First-principles data

When β-TaNO (P21/c, no. 14) (at 20 GPa) is calculated with HSE, the me* is 0.71 m₀. When C2H6Hg (P21/c, no. 14) is calculated with r²SCAN+D3(BJ) (remark: doubtful), the me* is 1.21 m₀. When C6 N4 (P21/c, no. 14) (under biaxial strain of +1.6% in the (010) plane, other dimensions fixed) is calculated with rev-vdW-DF2, the me* is 1.56 m₀. We ran LDA on C2H6N4Se2 (P21/c, no. 14) and found that its me* is 3.44 m₀. When Cl (Cmce, no. 64) (+2.25% uniaxial deformation along [100]) is calculated with r²SCAN+D3(BJ), the me* is 2.29 m₀. When Cs6TaNbS8 (P-43m) is calculated with r²SCAN, the me* is 0.97 m₀. We ran HSE on ordered Pb2CdO2Br0.5Cl1.5 (P1, no. 1) (under biaxial strain of +1.5% in the (010) plane, other dimensions fixed) and found that its me* is 0.47 m₀. We ran AK13 on O6 Sc1 Y3 (R3, no. 146) (+1.6% uniaxial deformation along [0001]) and found that its me* is 2.13 m₀. When Ba4 O7 S1 Sn2 (C2/m, no. 12) is calculated with r²SCAN, the me* is 0.46 m₀. When Ag1 F6 Ru1 (R-3, no. 148) (-2.4% uniaxial deformation along [0001]) is calculated with HSE (remark: doubtful), the me* is 4.18 m₀. When F1 Lu1 O1 (R-3m, no. 166) is calculated with GGA-PBEsol, the me* is 0.40 m₀. We ran GGA-PBEsol on H1 K1 P1 (P1, no. 1) (-1.5% uniaxial deformation along [100]) and found that its me* is 0.48 m₀. When Sr2Ca2SiGe (Imma) (-1.5% biaxial strain in the (001) plane) is calculated with MVS, the me* is 0.44 m₀. When ordered Mg0.4Zn0.6Se0.2S0.2Te0.6 (C2221, no. 20) is calculated with PBEsol+U, the me* is 0.14 m₀. We ran HSE06+D3 on F (R-3m) (at 2 GPa) (remark: doubtful: two programs disagree under rVV10) and found that its me* is 1.38 m₀. When C6H6BFO2 (P21/c, no. 14) is calculated with r²SCAN, the me* is 2.95 m₀.